crystal & space group & functional & r2SCAN high-frequency relative permittivity \\
\hline
Pb3TiO5 & No. 4 & DFT (r2SCAN) & 5.03 \\
KAg2SbS4 & No. 121 & DFT (r2SCAN) & 5.89 \\